With HISS, we obtain for an O vacancy near the interface of amorphous Al2O3 on amorphous InGa3Zn2O8 (0.8 Å into the amorphous InGa3Zn2O8 from interface 2, total charge +1, reaction: H in the O vacancy → the vacancy + H on a nearby anion) (remark: one path at one site in one model; not checked against measurements) an activation barrier in the forward direction of 2.19 eV, a reverse activation energy of 1.06 eV and a ΔE = E_final − E_initial of 1.13 eV. With DFT-HSE06, we obtain for a regular Si-O bond near the interface of SiO2 on the polar faces of 4H-SiC (0.1 Å into the amorphous SiO2 from interface 1, the Si face, (0001), of 4H-SiC against SiO2, total charge 0, reaction: Si-O + H2 → Si-H + H-O) (remark: one path at one site in one model; the reactants have a lower arrangement; not checked against measurements) an activation barrier in the forward direction of 1.25 eV and a ΔE = E_final − E_initial of 0.47 eV. Calculations on host O atom near the interface of a-HfO2 on a-In2O3 (3.0 Å into the amorphous HfO2 from interface 2, total charge +1, reaction: O-H → H on another O, sought towards the channel's middle) with DFT-r2SCAN (remark: one path at one site in one model; not checked against measurements) yield an activation barrier in the forward direction of 0.44 eV, a reverse activation energy of 0.32 eV and a ΔE = E_final − E_initial of 0.13 eV. Calculations on a Si dangling bond (backed by three Si) near the interface of HfSiO4 on Si(001) (0.6 Å into the Si from interface 1, the upper (001) face of Si against HfSiO4, total charge 0, reaction: Si• + H2 → Si-H + H) with LC-ωPBE (remark: one path at one site in one model; the released atom ends up bonded, not free; the same calculation in HSE06 missed its lab check) yield an activation barrier in the forward direction of 1.03 eV. Calculations on V_O near the m-HfO2(001)/a-SiO2 interface (0.2 Å into the monoclinic HfO2 from interface 1, total charge 0, reaction: the O vacancy + H2 → 2 H on its cations) with DFT-r2SCAN (remark: one path at one site in one model; not checked against measurements) yield an activation barrier in the forward direction of 0.74 eV, a reverse activation energy of 1.66 eV and a ΔE = E_final − E_initial of -0.91 eV. With DFT-r2SCAN, we obtain for a Si•(Si₂Ge) dangling bond near the HfO2/SiO2/Si0.75Ge0.25(001) interface with the Si0.75Ge0.25 held to the Si in-plane lattice (0.4 Å into the Si0.75Ge0.25 from interface 1, the upper (001) face of Si0.75Ge0.25 against SiO2, total charge 0, reaction: Si-H → bare Si + H in a nearby bond) (remark: one path at one site in one model; the same calculation in HSE06 missed its lab check) an activation barrier in the forward direction of 2.44 eV. Calculations on an O vacancy near the interface of SiO2 on the polar faces of Al0.25Ga0.75N (1.0 Å into the amorphous SiO2 from interface 1, the metal face, (0001), of Al0.25Ga0.75N against SiO2, total charge 0, reaction: the O vacancy + H2 → 2 H on its cations) with HISS (remark: one path at one site in one model; the reactants have a lower arrangement; not checked against measurements) yield an activation barrier in the forward direction of 0.60 eV and a ΔE = E_final − E_initial of -0.97 eV. Calculations on Si DB with N_2O backbonding near the Si4O5N2/Si(001) interface (4.1 Å into the amorphous Si4O5N2 from interface 1, total charge 0, reaction: Si-H + HF → Si-F + H2) with DFT-HSE06 (remark: one path at one site in one model; an end point may not be fully relaxed; more than one step, with one saddle converged; not checked against measurements) yield an activation barrier in the forward direction of 1.12 eV.